SrMnNiAs2 in I-4m2, Cr dopant on a Mn site (Cr_Mn), site fraction 1/5
functional: r2SCAN
ΔE_sub: 0.30 eV

Mg5GaSn in P4/mmm, Zn dopant on a Ga site (Zn_Ga), site fraction 1/8
functional: r2SCAN
ΔE_sub: 0.33 eV

Zr6RuBi2 in P31m, Hf substituting for Zr (14-fold site), 1 in 18
functional: OFR2
remark: doubtful: it includes the strain energy of another functional's geometry
ΔE_sub: 0.06 eV

HfNi2As2 in P-3m1, Cu dopant on a Ni site (Cu_Ni), site fraction 1/12
functional: HSE06
remark: doubtful: it includes the strain energy of another functional's geometry
ΔE_sub: 0.45 eV